At the PBEsol level, the (001) surface of MgYPd in Pnma (4.3 Å film) (remark: doubtful) shows a density of states within about 0.2 eV of the Fermi level of 0.506 states/eV per atom.

At the PBEsol level, Hf₃RhCo₂ in Cmmm shows a density of states within about 0.2 eV of the Fermi level of 1.030 states/eV per atom.

According to PBEsol+SOC, the (101̄0) Co₂Ag surface in P3̄m1 (6.8 Å thick film) has a density of states within about 0.2 eV of the Fermi level of 0.989 states/eV per atom, a largest spin moment on one atom of 1.841 μB and a largest orbital moment on one atom, in size of 0.100 μB.

According to r2SCAN, the (101̄0) YPd₂Sb surface in P6₃/mmc (11.7 Å thick film) has a density of states within about 0.2 eV of the Fermi level of 0.612 states/eV per atom.